Computed values

## Cs3FeLiO4 [Cc]
r2SCAN+U results
conduction-band effective mass: 6.90 mₑ

## BaO8V4 [C2/m]
r2SCAN+U results
conduction-band effective mass: 4.20 mₑ